DFT results

Crystal & Space group & Case & Functional & Remark & Result \\
\hline
Ga5AlN6 & P31m & - & HSE06@PBE & - & theoretical band gap 3.34 eV \\
alpha-cristobalite-like carbon dioxide & - & (0 0 1) slab, 4.2 Å film & WC & - & γ_surf -0.25 J m⁻² \\
rhombohedral GeTiO3 & #148 & two-dimensional crystal, 1 layer & vdW-DF-cx & - & conduction band minimum below the vacuum level 3.95 eV \\
BYNO (Ba2YNbO6) & - & (110)-cut slab, about 9 Å thick, with Se for the outermost O & PBEsol & - & nearest-neighbor distance averaged over all atoms 2.256 Å; thickness between the outermost atoms 10.08 Å; separation between a replacement atom and the closest atom in the rest of the thin film 2.554 Å \\
MoWSSe3 & P3m1 & neutral W vacancy, 24-atom cell & PBE+D3(BJ) & - & mean radial displacement of the defect's first coordination shell (positive outward) -0.057 Å; maximum change in position of a host atom 0.063 Å \\
tetragonal AlInSb2 & #115 & neutral indium-on-aluminum antisite defect, 32-atom cell, from the pure elements & PBE+D3(BJ) & doubtful: it includes the strain energy of another functional's geometry & defect formation energy 0.20 eV \\
monoclinic V3TaO8 & #12 & - & PBE & - & net spin moment 0.33 μ_B/atom \\
MoReS2Te2 & Imm2 & Se substituting for Te (next to 2 Mo and 1 Re), 1 in 8 & PBE & doubtful & density of states within about 0.4 eV of the Fermi energy 0.426 states/eV per atom \\
trigonal Bi2NiPd & #164 & (10-10) slab, 11.0 Å film & PET-OMat-S (machine-learned potential) & - & γ_surf 0.66 J m⁻² \\
triclinic SnMg4GeSi2N8 & #1 & neutral missing silicon atom (site 1 of 2), 32-atom cell & LDA & - & net spin magnetisation per cell 2 μ_B; maximum local spin moment 0.656 μ_B \\
rhombohedral Al2InBSb4 & #160 & - & PBE & - & density of states within about 0.2 eV of the Fermi energy 0.060 states/eV per atom \\
rhombohedral zinc silicon nitride (ZnSiN2) & #160 & - & HSE03 & - & theoretical largest spacing between adjacent energy levels near the Fermi level 1.594 eV; theoretical energy gap between occupied and unoccupied states 1.594 eV \\